Computed values

| compound | symmetry | system | theory | result |
|---|---|---|---|---|
| ordered GaP0.375As0.25Sb0.375 | P3m1, No. 156 | neutral interstitial P (P(i)), pure-element reservoirs, 48-atom supercell | GGA-PBEsol | ΔEf 1.75 eV |
| VPdS2 | P-6m2, No. 187 | neutral S-on-Pd antisite defect (S(Pd)), simulation box of 36 atoms | GGA-PBEsol | electronic DOS in a window of about ±0.4 eV centered on the Fermi energy 0.542 states/eV per atom |
| Y5SiSe5 | C2/m, No. 12 | (010) face, thickness t = 8.5 Å | r²SCAN | specific surface energy 0.60 J/m2 |
| Heusler Co2FeSi | - | Mg on the Si site (Mg(Si)), 1 of 8 replaced | GGA-PBEsol | net spin magnetisation per cell 42.22 μB; maximum site-projected spin moment 2.720 μB |